Simulation summary

gas-phase reaction Al(EtCp)Cl2 → Al(CH3)Cl2 + cyclo[C(CH2)CHCHCHCH] | rev-vdW-DF2//PBE0-D3(BJ) (remark: not checked against measurements) | enthalpy of reaction at 298 K 137.1 kJ/mol
gas-phase dissociation ZnH(tBu)⁻ → ZnH⁻ + tBu | ωB97M-V//ωB97X-D3(BJ) (remark: not checked against measurements; the ion is at best metastable) | D(0 K) 1.36 eV
TaC(001)/m-HfO2(001)/TaC(001) stack, O atom (bonded to 3 Hf at 2.06 to 2.14 Å; 5.4 Å into the monoclinic HfO2(001) from the electrode's outer plane) in a stack | PBEsol ΔSCF on r2SCAN geometries (remark: atoms' shifts narrowly missed their lab check; one small model of the interface; the shift's zero is unsure by a few tenths of an eV) | ΔBE(O 1s) vs. the mean in monoclinic HfO2(001) at 3–5.5 Å from the metal -0.28 eV | oxygen 1s chemical shift excluding final-state screening, referred to the average photoemission line in monoclinic-phase HfO2(001) between 3 and 5.5 Å from the metal -0.29 eV | final-state component of ΔEB(O 1s) relative to the average over sites 3–5.5 Å from the metal in monoclinic HfO2(001) 0.01 eV
amorphous Si3N4 with 4.3 NH2 and 4.3 NH per 100 Å² of surface, reaction N-H* + Hf(NMe2)4 → N-Hf(NMe2)3* + HNMe2 (Hf(NMe2)4 = tetrakis(dimethylamido)hafnium) at a full inhibitor layer of acetic acid (bound by AcOH + NH2* → C2H3O2* + NH3; 4.3 per nm²), less one molecule per cell,, 1.16 nm² surface unit cell, gas-phase pressure of 10 Pa | transition-state theory on HSE06-D3(BJ)//r2SCAN+rVV10 (remark: not checked against measurements; its edge-sharing tetrahedra may be unusually reactive; one patch of a glass that a learned potential made; the slab has a lower form; with estimated vibrations) | activation energy of the reaction from the adsorbed state, from the local Arrhenius slope at 250 °C 1.29 eV | lg(k/s⁻¹) for the reaction starting from the adsorbed state, 250 °C 0.7 | lg(k_rev/s⁻¹), T = 250 °C 4.6 | log10 of the reaction probability at 250 °C -11.2
amorphous InGaZnO4, O atom (bonded to 2 Ga and 1 Zn; 3.75 Å from the defect) at interstitial H (charge +1; as a hydroxyl; nearest metals Ga at 2.4 Å, Zn at 2.6 Å, Ga at 2.6 Å, Ga at 3.1 Å and Zn at 3.1 Å) | DFT-r2SCAN (remark: not checked against measurements; a learned potential made the glass; without the cell's charged background, about 0.2 eV higher per unit of positive charge; with the core hole its sign may differ) | O 1s XPS binding energy shift (initial-state approximation) referenced to the mean of all O sites in the defect-free film -0.08 eV | ΔEB(O 1s, initial state) with respect to the same site in the defect-free cell 0.14 eV
reaction Mo(PhEt)2* + O* → Mo(PhEt)* + cyclo[C(CH2CH3)(O)CHCHCHCHCH]* on Mo(110) precovered with 4.6 O per nm², 1.75 nm² cell, PhEt: ethylbenzene | r2SCAN+rVV10//rev-vdW-DF2 (remark: the same calculation in rev-vdW-DF2 missed its lab check on clean surfaces' barriers; only an estimate, as no saddle converged) | Ea relative to separately adsorbed reactants 1.28 eV
bare W(110), reaction Hf(MeCp)2Me(OMe) → Hf(MeCp)2(OMe)* + Me* (Hf(MeCp)2Me(OMe) = methoxo(methyl)bis(methylcyclopentadienyl)hafnium) at a full inhibitor layer of (dimethylamino)trimethylsilane (bound by SiMe3(NMe2) → SiC5H14N* + ½ H2; 2.0 per nm²), less one molecule per cell,, 1.48 nm² cell | rev-vdW-DF2//r2SCAN+rVV10 (remark: not checked against measurements) | reaction energy from the separated reactants to the adsorbed products -1.67 eV
missing oxygen atom in amorphous In-Ga-Zn oxide with In, Ga and Zn in the atomic ratio 1:1:2, S7 (162-atom structural model) | HISS + transition-state theory with r2SCAN prefactors (remark: a learned potential made the glass; not checked against measurements; corrected for the glass's own relaxation) | effective activation energy of defect diffusion, charge state +2, 100 to 400 °C 1.44 eV | lg(D0 / cm² s⁻¹), charge state +2, Arrhenius fit over 100–400 °C -0.9
gas-phase reaction Mo(NEt2)6 → Mo(NEt2)5 + NEt2 | ωB97M(2)//PBE0-D3(BJ) (remark: not checked against measurements; a species has a lower, rearranged form) | DH_298 (bond dissociation enthalpy) 151.6 kJ/mol
In-Ga-O in the amorphous phase (In:Ga at. ratio 3:1), O atom (of a hydroxyl; neighbours In at 2.12 Å (which has 5 O), In at 2.23 Å (6 O), In at 2.25 Å (6 O); H at 0.984 Å; 0.98 Å from the defect) at interstitial H (charge -1; as a hydroxyl; nearest metals In at 2.6 Å, In at 2.6 Å, In at 2.6 Å, In at 2.8 Å and In at 3.1 Å) | LAK on r2SCAN geometries (remark: such values missed their lab check; a learned potential made the glass; it may ionize in a larger cell; metals trap two of the electrons, and in HSE06 such forms are almost never as stable as charge +1; includes a lasting rearrangement of the glass) | nuclear quadrupole coupling constant C_Q of ¹⁷O -6.45 MHz | asymmetry parameter of the nuclear quadrupole interaction 0.23
the gas-phase reaction Zr(NMe2)3(OEt) → Zr(NMe2)3(OH) + C2H4 | CCSD(T)//PBE0-D3(BJ) (remark: not checked against measurements) | one-step activation enthalpy at 298 K 278.5 kJ/mol
tetragonal YCu4Al8 (I4/mmm), r2SCAN-relaxed structure | PBEsol + Boltzmann transport with a constant mean free path (remark: not checked against measurements) | orbital contribution to the transverse MR ratio (3-axis avg., B·λ = 100 T·nm) 3.6 % | orbital contribution to the transverse MR ratio (3-axis avg., B·λ = 1000 T·nm) 84 % | three-axis-averaged longitudinal orbital magnetoresistance at Bλ = 100 T·nm 1.7 % | three-axis-averaged longitudinal orbital magnetoresistance at Bλ = 1000 T·nm 24 %
bare Cu(111) surface, reaction TaCl5 → TaCl4* + Cl* at a full inhibitor layer of aniline (bound by aniline → C6H6N* + ½ H2; 5.4 per nm²), less one molecule per cell,, 1.48 nm² surface unit cell, gas-phase pressure of 10 Pa | transition-state theory on optB88-vdW//r2SCAN+rVV10 (remark: not checked against measurements; from a constrained structure, not a true saddle; the top may be a constrained point on the way into the layer; with estimated vibrations) | lg(k/s⁻¹) for the reaction starting from the adsorbed state, 400 °C -4.9
amorphous In-Ga-Zn oxide (In:Ga:Zn = 1:4:1), Ga atom (bonded to 5 O; 3.36 Å from the defect) at an O vacancy holding one H (charge +1; as H on metal; the missing O was bonded to 1 In and 2 Ga; nearest metals Ga at 1.7 Å, Ga at 1.9 Å, In at 2.2 Å, Ga at 3.4 Å and In at 3.4 Å) | HSE06 on r2SCAN geometries (remark: such values missed their lab check; a learned potential made the glass) | ⁷¹Ga quadrupolar coupling constant C_Q -13.8 MHz
gaseous Zr(tBu)Cl3 | PBE0-D3(BJ) | permanent electric dipole moment 2.39 D | energy of the highest-lying occupied molecular orbital -7.17 eV | calculated E_gap (HOMO-LUMO) 5.07 eV | zero-point vibrational correction 322.8 kJ/mol | standard-state entropy at 298 K 470 J/(mol K) | harmonic IR peak position of the most intense band 416 cm⁻¹
a Si dangling bond (backed by two O and one Ge) near the interface of SiO2 on Ge(001), 1.1 Å into the amorphous SiO2 from interface 2 | HISS (remark: one site in one model; shallow levels aren't counted) | stable charge state throughout the Ge band gap 1 e
HI on the Al-terminated CuAl2(001) slab (θ phase, initial O adatom density 13.7 per nm²), surface cell area 1.46 nm² | optB88-vdW//rev-vdW-DF2 (remark: the same calculation in rev-vdW-DF2 missed its lab check on clean surfaces; the surface itself rearranges; the layer rearranges into a lower form than its reference; an adsorbed state may be short-lived; the layer has a lower arrangement that the search missed; may include a further rebuilding of the surface; it binds differently on the clean surface) | ΔE_ads relative to the clean surface (positive = weaker adsorption) 0.51 eV
LaF3(0001) slab, ligand transfer F* + SiBr4 → Br* + SiFBr3, which hands Br to a top La atom (originally bonded to 9 F), 1.33 nm² surface cell | rev-vdW-DF2//r2SCAN+rVV10 (remark: r2SCAN+rVV10 missed its lab check on barriers) | ΔE‡ relative to the adsorbed state 0.40 eV | TS energy relative to separated reactants -0.11 eV | Ea,rev (from the adsorbed products) 1.02 eV | overall barrier including desorption (largest rise from any state to a later one) 0.51 eV
polar dissociation of an isolated C3H6 molecule by electron impact to isomerized CH3CHCH⁺ and H⁻, parent molecule: propene | r2SCAN-D4//ωB97X-D3(BJ) (remark: not checked against measurements) | thermochemical threshold Eth(0 K) 11.16 eV
gas-phase dissociation SiPhCl2⁻ → SiPhCl⁻ + Cl | ωB97M-V//ωB97X-D3(BJ) (remark: not checked against measurements) | D(0 K) 4.50 eV
one Ni atom on suspended graphene with a H-saturated double vacancy, each of its 4 edge atoms bearing one H | RPBE on r2SCAN+rVV10 geometries (remark: the same calculation in r2SCAN+rVV10 missed its lab check) | E_ads at the most favorable site, referenced to the isolated atom, positive for binding 1.44 eV | energy at the top of the pass-through barrier, relative to the atom far from the sheet -0.81 eV | energy at the global minimum site vs. adatom on the pristine sheet -0.69 eV | transition-state energy for passing through the sheet, relative to an adatom on the pristine sheet -0.06 eV
Ga-Zn-O in the amorphous phase (Ga:Zn at. ratio 1:1), Zn atom (bonded to 4 O; 3.78 Å from the defect) at an O vacancy holding one H (charge +1; as H on metal; the missing O was bonded to 2 Ga and 2 Zn; nearest metals Zn at 1.6 Å, Zn at 1.9 Å, Ga at 3.1 Å, Zn at 3.1 Å and Ga at 3.2 Å) | HSE06 on r2SCAN geometries (remark: such values missed their lab check; a learned potential made the glass; includes a lasting rearrangement of the glass) | nuclear quadrupole coupling constant C_Q of ⁶⁷Zn 14.6 MHz
bare Mo(110) versus amorphous Si3N4 with 4.3 NH2 and 4.3 NH per nm², initial uptake of tricarbonyl(cycloheptatriene)molybdenum after the inhibitor (dimethylamino)trimethylsilane (100 Pa; a full layer wherever it stays), P_prec = 10 Pa | transition-state theory on rev-vdW-DF2//r2SCAN+rVV10 (no better than guessing on published processes) (remark: this method missed its lab check on sticking probabilities; first steps on ideal surfaces, not a film's selectivity; one patch of a glass that a learned potential made; the slab has a lower form; this approach missed its lab check on selectivity; uptake on Mo(110) is rough) | log10[uptake rate on Mo(110) / uptake rate on Si3N4] at 150 °C 6.9 | log10[uptake rate on Mo(110) / uptake rate on Si3N4] at 250 °C 5.1 | log10[uptake rate on Mo(110) / uptake rate on Si3N4] at 350 °C 3.9
Cl⁻ formation from gas-phase PtCl2(CO)2⁻ by neutral loss of PtCl(CO)2 | ωB97M-V//ωB97X-D3(BJ) (remark: not checked against measurements) | D(0 K) 1.52 eV